Calculated properties

Q: What does scalar-relativistic CCSD(T) give for an isolated pair of neutral F and Ba atoms (lowest electronic state found, head-on collision, by centre-of-mass energy) (remark: not checked against measurements)?
A: The r_min at 3000 eV is 0.3266 Å.

Task: estimate the scalar-relativistic Hartree-Fock result for an isolated neutral Cu–Re atom pair (lowest electronic state found, head-on collision, vs. center-of-mass energy) (remark: not checked against measurements; lacks spin-orbit coupling, which matters here).
Answer: r_min at 1 eV 2.200 Å, r_min at 3 eV 1.958 Å, r_min at 10 eV 1.652 Å, r_min at 30 eV 1.377 Å and r_min at 100 eV 1.090 Å

Task: estimate the scalar-relativistic MP2 result for an isolated neutral Na–Ni atom pair (lowest electronic state found, head-on collision, vs. center-of-mass energy) (remark: not checked against measurements; less sure, as one determinant describes the pair poorly).
Answer: r_min at 30 eV 1.091 Å

Task: estimate the scalar-relativistic r2SCAN result for an isolated neutral Zn–Br atom pair (lowest electronic state found, head-on collision, vs. center-of-mass energy) (remark: not checked against measurements).
Answer: r_min at 1000 eV 0.588 Å and r_min at 3000 eV 0.4091 Å

Task: estimate the scalar-relativistic ωB97M-V result for an isolated pair of neutral Cu and Hg atoms (lowest electronic state found, head-on collision, by centre-of-mass energy) (remark: not checked against measurements).
Answer: r_min at 1 eV 2.052 Å, r_min at 3 eV 1.887 Å, r_min at 10 eV 1.654 Å, r_min at 30 eV 1.415 Å, r_min at 100 eV 1.143 Å and r_min at 300 eV 0.897 Å

Task: estimate the scalar-relativistic CCSD(T) result for an isolated pair of neutral Be and Zr atoms (lowest electronic state found, head-on collision, by centre-of-mass energy) (remark: not checked against measurements).
Answer: r_min at 1 eV 1.894 Å, r_min at 3 eV 1.612 Å, r_min at 10 eV 1.282 Å, r_min at 30 eV 1.032 Å, r_min at 100 eV 0.771 Å and r_min at 300 eV 0.543 Å

Task: estimate the scalar-relativistic MP2 result for an isolated neutral B–O atom pair (lowest electronic state found, head-on collision, vs. center-of-mass energy) (remark: not checked against measurements).
Answer: r_min at 1 eV 0.879 Å, r_min at 3 eV 0.858 Å, r_min at 10 eV 0.801 Å, r_min at 30 eV 0.701 Å, r_min at 100 eV 0.539 Å and r_min at 300 eV 0.3493 Å

Q: What does scalar-relativistic ωB97M-V give for an isolated pair of neutral Ag and Lu atoms (lowest electronic state found, head-on collision, by centre-of-mass energy) (remark: not checked against measurements)?
A: The r_min at 1000 eV is 0.719 Å and the r_min at 3000 eV is 0.530 Å.

Task: estimate the scalar-relativistic Hartree-Fock result for an isolated neutral Mn–Pt atom pair (lowest electronic state found, head-on collision, vs. center-of-mass energy) (remark: not checked against measurements).
Answer: r_min at 300 eV 0.863 Å, r_min at 1000 eV 0.647 Å and r_min at 3000 eV 0.4676 Å

Q: What does scalar-relativistic PBE0 give for an isolated neutral Fe–Rh atom pair (lowest electronic state found, head-on collision, vs. center-of-mass energy) (remark: not checked against measurements)?
A: The r_min at 1000 eV is 0.601 Å and the r_min at 3000 eV is 0.4238 Å.

Q: What does scalar-relativistic ωB97M-V give for an isolated neutral Cu–Ag atom pair (lowest electronic state found, head-on collision, vs. center-of-mass energy) (remark: not checked against measurements)?
A: The r_min at 1 eV is 1.848 Å, the r_min at 3 eV is 1.746 Å, the r_min at 10 eV is 1.564 Å, the r_min at 30 eV is 1.347 Å, the r_min at 100 eV is 1.084 Å and the r_min at 300 eV is 0.842 Å.

Q: What does scalar-relativistic MP2 give for an isolated pair of neutral Na and Lu atoms (lowest electronic state found, head-on collision, by centre-of-mass energy) (remark: not checked against measurements)?
A: The r_min at 1 eV is 2.478 Å, the r_min at 3 eV is 2.054 Å, the r_min at 10 eV is 1.611 Å, the r_min at 30 eV is 1.287 Å, the r_min at 100 eV is 0.974 Å and the r_min at 300 eV is 0.730 Å.

Q: What does scalar-relativistic r2SCAN give for a system of two uncharged Rh atoms in free space (lowest electronic state found, head-on collision, vs. center-of-mass energy) (remark: not checked against measurements)?
A: The r_min at 1000 eV is 0.692 Å and the r_min at 3000 eV is 0.4944 Å.

Task: estimate the scalar-relativistic Hartree-Fock result for an isolated neutral In–Hg atom pair (lowest electronic state found, head-on collision, vs. center-of-mass energy) (remark: not checked against measurements).
Answer: r_min at 1 eV 2.481 Å, r_min at 3 eV 2.178 Å, r_min at 10 eV 1.862 Å, r_min at 30 eV 1.583 Å, r_min at 100 eV 1.290 Å and r_min at 300 eV 1.026 Å

Task: estimate the scalar-relativistic ωB97M-V result for an isolated neutral Al–Fe atom pair (lowest electronic state found, head-on collision, vs. center-of-mass energy) (remark: not checked against measurements).
Answer: r_min at 1 eV 1.819 Å, r_min at 3 eV 1.647 Å, r_min at 10 eV 1.394 Å, r_min at 30 eV 1.139 Å, r_min at 100 eV 0.884 Å and r_min at 300 eV 0.659 Å

Task: estimate the scalar-relativistic r2SCAN result for an isolated neutral Kr–Xe atom pair (lowest electronic state found, head-on collision, vs. center-of-mass energy) (remark: this method missed its lab check on noble gases' repulsion below 80 eV).
Answer: r_min at 1000 eV 0.696 Å and r_min at 3000 eV 0.4876 Å

Task: estimate the scalar-relativistic CCSD(T) result for an isolated neutral Co–Te atom pair (lowest electronic state found, head-on collision, vs. center-of-mass energy) (remark: not checked against measurements; less sure, as one determinant describes the pair poorly).
Answer: r_min at 1 eV 1.825 Å

Q: What does scalar-relativistic LDA give for an isolated neutral Mg–Hf atom pair (lowest electronic state found, head-on collision, vs. center-of-mass energy) (remark: not checked against measurements; lacks spin-orbit coupling, which matters here)?
A: The r_min at 1 eV is 2.184 Å, the r_min at 3 eV is 1.976 Å, the r_min at 10 eV is 1.609 Å, the r_min at 30 eV is 1.310 Å and the r_min at 100 eV is 1.010 Å.

Q: What does scalar-relativistic CCSD(T) give for an isolated neutral O–Zn atom pair (lowest electronic state found, head-on collision, vs. center-of-mass energy) (remark: not checked against measurements)?
A: The r_min at 1000 eV is 0.3898 Å and the r_min at 3000 eV is 0.2463 Å.

Q: What does scalar-relativistic Hartree-Fock give for an isolated neutral He–Be atom pair (lowest electronic state found, head-on collision, vs. center-of-mass energy) (remark: not checked against measurements)?
A: The r_min at 1 eV is 1.779 Å, the r_min at 3 eV is 1.138 Å, the r_min at 10 eV is 0.784 Å, the r_min at 30 eV is 0.565 Å, the r_min at 100 eV is 0.3479 Å and the r_min at 300 eV is 0.1832 Å.

Q: What does scalar-relativistic ωB97M-V give for an isolated neutral Ca–Cu atom pair (lowest electronic state found, head-on collision, vs. center-of-mass energy) (remark: not checked against measurements)?
A: The r_min at 1000 eV is 0.512 Å and the r_min at 3000 eV is 0.3437 Å.

Q: What does scalar-relativistic LDA give for an isolated neutral Cu–La atom pair (lowest electronic state found, head-on collision, vs. center-of-mass energy) (remark: not checked against measurements)?
A: The r_min at 1 eV is 1.793 Å, the r_min at 3 eV is 1.706 Å, the r_min at 10 eV is 1.538 Å, the r_min at 30 eV is 1.332 Å, the r_min at 100 eV is 1.081 Å and the r_min at 300 eV is 0.865 Å.

Q: What does scalar-relativistic PBE0 give for an isolated pair of neutral Ba and Hf atoms (lowest electronic state found, head-on collision, by centre-of-mass energy) (remark: not checked against measurements)?
A: The r_min at 1000 eV is 0.750 Å and the r_min at 3000 eV is 0.554 Å.

Q: What does scalar-relativistic PBE0 give for an isolated neutral Ar–Xe atom pair (lowest electronic state found, head-on collision, vs. center-of-mass energy) (remark: the same calculation in r2SCAN missed its lab check on noble gases' repulsion below 80 eV)?
A: The r_min at 1000 eV is 0.601 Å and the r_min at 3000 eV is 0.4064 Å.

Q: What does scalar-relativistic r2SCAN give for an isolated pair of neutral Se and Y atoms (lowest electronic state found, head-on collision, by centre-of-mass energy) (remark: not checked against measurements)?
A: The r_min at 1000 eV is 0.621 Å and the r_min at 3000 eV is 0.4409 Å.

Task: estimate the scalar-relativistic r2SCAN result for an isolated neutral Ne–Si atom pair (lowest electronic state found, head-on collision, vs. center-of-mass energy) (remark: not checked against measurements).
Answer: r_min at 1000 eV 0.3416 Å and r_min at 3000 eV 0.2086 Å

Q: What does scalar-relativistic LDA give for an isolated neutral He–Pb atom pair (lowest electronic state found, head-on collision, vs. center-of-mass energy) (remark: not checked against measurements; lacks spin-orbit coupling, which matters here)?
A: The r_min at 1 eV is 1.738 Å, the r_min at 3 eV is 1.506 Å, the r_min at 10 eV is 1.229 Å, the r_min at 30 eV is 0.975 Å and the r_min at 100 eV is 0.706 Å.

Task: estimate the scalar-relativistic PBE0 result for an isolated neutral Ne–Sc atom pair (lowest electronic state found, head-on collision, vs. center-of-mass energy) (remark: not checked against measurements).
Answer: r_min at 1 eV 1.924 Å, r_min at 3 eV 1.642 Å, r_min at 10 eV 1.371 Å, r_min at 30 eV 1.116 Å, r_min at 100 eV 0.811 Å and r_min at 300 eV 0.590 Å

Task: estimate the scalar-relativistic Hartree-Fock result for an isolated neutral Zr–La atom pair (lowest electronic state found, head-on collision, vs. center-of-mass energy) (remark: not checked against measurements).
Answer: r_min at 1 eV 2.286 Å, r_min at 3 eV 2.095 Å, r_min at 10 eV 1.832 Å, r_min at 30 eV 1.566 Å, r_min at 100 eV 1.261 Å and r_min at 300 eV 0.980 Å

Q: What does scalar-relativistic r2SCAN give for an isolated neutral Ca–Co atom pair (lowest electronic state found, head-on collision, vs. center-of-mass energy) (remark: not checked against measurements; r2SCAN's free Co atom has a configuration that isn't the lowest in CCSD(T))?
A: The r_min at 1 eV is 1.607 Å, the r_min at 3 eV is 1.479 Å, the r_min at 10 eV is 1.310 Å, the r_min at 30 eV is 1.124 Å and the r_min at 100 eV is 0.891 Å.

Task: estimate the scalar-relativistic ωB97M-V result for an isolated neutral P–La atom pair (lowest electronic state found, head-on collision, vs. center-of-mass energy) (remark: not checked against measurements).
Answer: r_min at 1 eV 1.816 Å, r_min at 3 eV 1.749 Å, r_min at 10 eV 1.604 Å, r_min at 30 eV 1.399 Å, r_min at 100 eV 1.114 Å and r_min at 300 eV 0.824 Å

Q: What does scalar-relativistic ωB97M-V give for an isolated pair of neutral Fe and Ru atoms (lowest electronic state found, head-on collision, by centre-of-mass energy) (remark: not checked against measurements)?
A: The r_min at 1000 eV is 0.599 Å and the r_min at 3000 eV is 0.4212 Å.